DFT results

We ran HSE06 on orthorhombic Ag2 Ge1 Mg1 S4 in Pmn21 and found that its calculated smallest direct band-gap energy E_g,dir is 2.24 eV and its calculated E_g (with SOC) is 2.23 eV.
When K2SiN2 in Ibam is calculated with HSE06, the calculated smallest direct band-gap energy E_g,dir is 3.52 eV.